vdW-DF-C09 run on trigonal Si6C5Sn (P3m1), 0.5 GPa finished: density of states within about 0.4 eV of the Fermi level = 0.244 states/eV per atom
TM run on monoclinic Pt2SnHfS8 (P2/m) finished: density of states within about 0.4 eV of the Fermi level = 0.215 states/eV per atom